Computed values

DFT (PBEsol) run on copper germanide Cu3Ge in P6_3/mmc finished: formation energy = 0.0 eV per atom
DFT (r2SCAN) run on titanium palladium boride Ti2PdB2 in Cmmm finished: formation energy = -0.9 eV per atom
SCAN run on Ge1 Sb4 Si1 Zn2 in I-4 (remark: doubtful: it includes the strain energy of another functional's geometry) finished: formation energy = 0.0 eV per atom
DFT (r2SCAN) run on Hf2MnRh intermetallic in P4/mmm finished: formation energy = -0.6 eV per atom